Calculated properties

compound	case	theory	remark	result
the reaction Si2H6* + F* → SiH3SiH2* + HF* on Si-terminated TaSi2(10-12) precovered with 15.7 F per nm²	1.53 nm² cell	RPBE//rev-vdW-DF2	not checked against measurements; the surface itself rearranges; the layer rearranges into a lower form than its reference; it may split as it lands; the layer rearranges into a higher form than its reference, and a lower one may exist; an adsorbed state may be short-lived; the layer has a lower arrangement that the search missed; the search may have missed a lower arrangement of the layer; may include a further rebuilding of the surface	ΔE_r (each adsorbed species calculated separately) 1.24 eV
TiBr4(ads) on Al3Ti(110) (Al-term., 5.7 C2H5/nm² preadsorbed)	slab cell with a surface area of 1.4 nm²	optB88-vdW//rev-vdW-DF2	the same calculation in rev-vdW-DF2 missed its lab check on clean surfaces; the program warned about an electronic state; it binds differently on the clean surface	E_ads − E_ads(clean surface), positive if weaker 1.76 eV
the reaction AlCl2F* → AlClF* + Cl* on Al-terminated NiAl(100)	-	optB88-vdW//rev-vdW-DF2	this method puts whole depositions too far uphill	ΔE_r (each adsorbed species calculated separately) 0.01 eV
monoclinic hafnium dioxide	Ni_i, total spin moment of 0 μB in the 0 charge state and 1 μB in the -1 charge state	HSE06	one charge is never the lowest (negative U); such values missed their lab check	energy released on relaxing charge state 0 from the equilibrium geometry of charge state -1 to its own 1.16 eV; Huang–Rhys factor on the q = 0 potential energy surface, starting from the q = -1 structure 28; energy of the effective phonon mode at charge 0, 1D configuration coordinate for the 0/-1 transition 35 meV; energy of the effective phonon mode at charge -1, 1D configuration coordinate for the 0/-1 transition 31 meV